Crystal, Symmetry, System, Functional, Remark, Ionization potential (IP) [eV]
CsAlSe2, Ama2, "(110) face, 11.0 Å film", r2SCAN+D4, "doubtful: the cells may differ in a second way, such as a distortion that only some of them made, so their differences needn't come from the stated change", 5.31